Calculated properties

When monoclinic Ge₄SSeTe₂ [Pm, No. 6] is calculated with rev-vdW-DF2, the ΔE<sub>f</sub> is -0.17 eV per atom.